Calculated properties

compound	space group	case	theory	calculated band gap [eV]	measured
wurtzite BP	P63mc	+1.5% biaxial strain in the (11-20) plane	MVS	1.12	unstrained BP (adamantine, F-43m): band gap 2.0 eV (300 K)
Ag$_2$SbOF$_5$	Imm2	-	evGW0@r2SCAN	4.83	-